Calculations on the (110) surface plane of tetragonal TaWMoSi$_{6}$ (I4mm) (6.8 Å slab) with hybrid DFT (HSE06) yield a DOS within ~0.2 eV of E$_{F}$ of 0.417 states/eV per atom.
Calculations on Ge substituting for As in BaRu2AsP (I4mm) (1 in 5) with DFT (PBEsol) yield a DOS within ~0.4 eV of E$_{F}$ of 0.382 states/eV per atom.
Calculations on the (100) surface plane of orthorhombic BaSrMgAs$_{2}$ (Cmc2$_{1}$) (9.0 Å slab) with N12-SX yield an ionization potential of 3.5 eV.
Calculations on a neutral Mg-on-Ru antisite in MgRuAs (Pnma) (24-atom cell) with hybrid DFT (HSE06) yield a DOS within ~0.4 eV of E$_{F}$ of 0.297 states/eV per atom.
Calculations on orthorhombic calcium orthogermanate (Ca$_{2}$GeO$_{4}$) (Fddd) with optB86b-vdW yield a hole effective mass (harmonic mean over directions) of 1.601 m₀.
With hybrid DFT (HSE06), we obtain for a Sn-for-Cd substitution (Sn$_{Cd}$) in chalcopyrite cadmium silicon arsenide (1-in-8 replacement) (remark: doubtful) a net spin magnetization integrated over the cell of 0.000 μ_B.
Calculations on Cs substituting for K in K2Pb2Ge2O7 (P-3) (1 in 6) with DFT (r2SCAN) yield a length of lattice vector a of 5.822 Å, a c of 7.983 Å, an avg. dopant–NN distance (6 neighbors) of 3.082 Å and a relative variation of the volume per atom of 2.167 %.
Calculations on H substituting for O in rock-salt CaO (Fm-3m) (1 in 27) with MACE-MPA-0 (machine-learned potential) yield a ΔE$_{sub}$ of 4.6 eV.
Calculations on a neutral Ga-site vacancy (V$_{Ga}$) (4-fold site) in orthorhombic zinc gallate (ZnGa$_{2}$O$_{4}$) (Imma) (cell size N$_{atoms}$ = 28) with TASK yield a net spin magnetization integrated over the cell of 2.998 μ_B and a highest spin magnetic moment among all atomic sites of 0.548 μ_B.
Calculations on tetragonal MnFe$_{3}$ (P4/mmm) with DFT (PBEsol) yield a mean atomic volume of 11 A^3/atom.
Calculations on a Pb-for-Bi substitution (Pb$_{Bi}$) in rhombohedral Sc$_{4}$C$_{2}$Bi (R$\bar{3}$m) (1-in-4 replacement) with hybrid DFT (HSE06) yield a DOS within ~0.4 eV of E$_{F}$ of 0.428 states/eV per atom.
Calculations on the (10$\bar{1}$0) surface plane of hexagonal La$_{3}$NiIn$_{3}$Ge$_{2}$ (P$\bar{6}$2m) (12.9 Å slab) with MACE-MPA-0 (machine-learned potential) yield a surface energy of 0.7 J/m^2.
Calculations on trigonal Ru$_{3}$RhPt (P3m1) with PET-MAD-S 1.6 (machine-learned potential) yield an incompressibility of 270 GPa.
Calculations on BaSiTe3 (P-1) with DFT (r2SCAN) yield a mean atomic volume of 38 A^3/atom.
Calculations on orthorhombic Pu$_{2}$Pt (Pnma) with DFT (LDA) yield a ΔH$_{f}$ of -0.5 eV/atom.
With HSE12s, we obtain for AuSb (Fm-3m) a DOS within ~0.2 eV of E$_{F}$ of 0.423 states/eV per atom and a ⟨v$_{F}$⟩ of 14.25 10⁵ m/s.